Calculated properties

| crystal | space group | theory | remark | E_f [eV per atom] |
|---|---|---|---|---|
| CdZnSe2 | Pmc21 | DFT (LDA) | - | -0.60 |
| orthorhombic La1 Pd1 Pt4 | Cmmm, No. 65 | MACE-MPA-0 (machine-learned potential) | - | -0.73 |
| tetragonal Fe1 Ir2 Rh1 | I-4m2, No. 119 | DFT-HSE06 | - | -0.20 |
| rhombohedral Ag1 Ga2 La1 | R-3m, No. 166 | r²SCAN+SOC | doubtful: it includes the strain energy of another functional's geometry | -0.52 |
| Cs2KLa3Te6 | C2/m | r²SCAN+D3(BJ)-ATM | doubtful: it includes the strain energy of another functional's geometry | -1.75 |
| tetragonal Ba2 Ca1 Sb2 Sr1 | P-4m2, No. 115 | DFT-r2SCAN | - | -0.98 |
| SrCa5Te6 | C2/m | DFT-PBEsol | - | -1.67 |
| Cd2Hg2S3Te | Pc | DFT-PBEsol | - | -0.36 |
| HfMoSn | I4mm | r²SCAN+SOC | - | -0.19 |
| monoclinic Nb1 Se4 Zr1 | P2/m, No. 10 | DFT (LDA) | - | -1.07 |
| cubic B1 Ru3 Ta1 | Pm-3m, No. 221 | DFT (LDA) | - | -0.28 |
| monoclinic Ga1 Hf4 In1 | C2/m, No. 12 | RPA@r²SCAN | doubtful: it includes the strain energy of another functional's geometry | -0.24 |
| tetragonal Ca1 S2 Sn1 | P4/mmm, No. 123 | DFT-PBEsol | - | -1.34 |
| hexagonal Cu1 In1 Y1 | P6_3/mmc, No. 194 | SCAN+rVV10 | - | -0.53 |
| hexagonal Pd5 Ru1 | P-62m, No. 189 | SevenNet-l3i5 (machine-learned potential) | - | 0.10 |
| GeSi9C2 | Pmm2 | DFT-PBEsol | - | 0.20 |